Calculated properties

formula & symmetry & system & method & remark & result \\
\hline
As2BiCd2O10Sb & P1, No. 1 & - & PBEsol & - & harmonic mean of the directional hole effective masses 1.775 mₑ; median optical transition energy 6.777 eV; ΔH_mix relative to CdBiAsO5 (P-1) and CdSbAsO5 (P-1) -1.931 meV atom⁻¹ \\
CsCuAs & C2/m & - & PBEsol & - & calculated band gap 0.00 eV \\
Sc3ZrPd2 & P4/mmm & (110) surface, 9.3 Å film & PBEsol & - & calculated band gap 0.00 eV \\
Au4InSn2 & Pbam & (010) surface, 15.6 Å film & r2SCAN+SOC & - & E_vac − EF 4.44 eV \\
HfMnSb2 & P-3m1, No. 164 & (10-10) surface, 10.3-Å-thick slab & HSE06 & - & calculated band gap 0.00 eV \\
Mo2Ti & - & slab model of the (110) surface, approximately 11 Å thick & HSE06 & - & E_vac − EF 4.59 eV \\
HgS4Te4Zn7 & P3m1, No. 156 & v_{Zn}^{0} (site 4 of 7), 48-atom cell, chemical potentials of the pure elements & PBEsol+D3(BJ) & doubtful: it includes the strain energy of another functional's geometry & E_form 1.57 eV \\
As5GaIn7Sb3 & R3m, No. 160 & v_{Sb}^{0} (site 1 of 3), 48-atom cell, chemical potentials of the pure elements & PBEsol & doubtful: it relaxed to a cell whose proportions differ from the given one's by over 8% & E_form 1.63 eV \\
AlGePSr2 & P21/m, No. 11 & - & MACE-MPA-0 (machine-learned potential) & - & Voigt–Reuss–Hill shear modulus 18.33 GPa; polycrystalline Young's modulus (Hill) 47.00 GPa; Poisson's ratio (Voigt–Reuss–Hill average) 0.282; speed of sound (longitudinal, polycrystalline) 4.147 km s⁻¹; S-wave velocity of the polycrystalline material 2.286 km s⁻¹; Debye temperature from elastic constants 247.0 K \\
ORuZr3 & - & slab model of the (110) surface, ~9 Å thick, indexed on the ordered crystal's axes & PBEsol & - & a 5.871 Å; unit-cell edge length b 8.848 Å; mean nearest-neighbor separation 2.288 Å; distance between the outermost atomic planes 8.257 Å \\
RuIr2Co & P4/mmm & (110) surface, 3.8 Å film & r2SCAN & doubtful: the cells may be in different spin or electronic states, so their differences needn't come from the stated change & total magnetic moment per atom 0.95 Bohr magnetons per atom \\
orthorhombic EuF3 & - & (010) surface, 10.5-Å-thick slab & HSE06 & - & calculated band gap 4.73 eV \\